We ran r²SCAN on O lattice diffusion in face-centred cubic Rh (remark: this method missed its lab check) and found that its migration barrier of the interstitial O is 1.53 eV.
We ran PBEsol on O diffusion in bulk hcp Ru (remark: the same calculation in r2SCAN missed its lab check) and found that its migration barrier of the interstitial O is 1.04 eV.